{"compound": "CaHf2O5", "space_group": "Cmcm", "system": "-0.75% biaxial strain in the (001) plane", "method": "r²SCAN", "electron effective mass [mₑ]": 0.50}
{"compound": "KLaZr2O6", "space_group": "Amm2", "method": "PBEsol", "harmonic mean of the directional hole effective masses [mₑ]": 1.386}
{"compound": "MoTe2", "system": "two-dimensional (2D) nanosheet, -1.2% biaxial strain in its plane", "method": "PBE", "remark": "without LO-TO splitting", "highest Γ-point phonon frequency [cm^-1]": 287}
{"compound": "orthorhombic In2B3N5", "space_group": "Fmm2, orthorhombic", "method": "vdW-DF-cx", "electron effective mass [mₑ]": 0.48}
{"compound": "trigonal ReVS4", "space_group": "P-3m1, trigonal", "method": "PBE+D3(BJ)", "ρ_calc [g cm⁻³]": 6.164, "mean distance to the closest neighbouring atom [angstrom]": 2.362, "lattice parameter along the a axis [angstrom]": 3.135, "cell parameter along the c axis [angstrom]": 23.13, "⟨dNN⟩ (Re site, 6-fold coordination) [angstrom]": 2.395}
{"compound": "rhombohedral KScO2", "space_group": "R-3m, rhombohedral", "system": "+3% uniaxial strain along [1-100], other dimensions held", "method": "PBEsol", "elastic strain energy [meV/atom]": 7.837, "applied uniaxial stress (σ > 0 for tension) [GPa]": 6.343}
{"compound": "tetragonal Fe2RhNi", "space_group": "P4/mmm, tetragonal", "system": "+0.75% uniaxial strain along [001]", "method": "PBE", "DOS near EF (about ±0.2 eV) [states/eV per atom]": 1.058, "spin polarization around the Fermi energy [%]": -74.53, "largest atomic spin magnetic moment [μ_B]": 3.170, "elastic strain energy [meV/atom]": 0.420, "applied uniaxial stress (σ > 0 for tension) [GPa]": 1.301}
{"compound": "Cu3Au-type PaIr3", "system": "+2.4% biaxial strain in the (001) plane", "method": "r2SCAN+SOC", "calculated energy band gap [eV]": 0.0}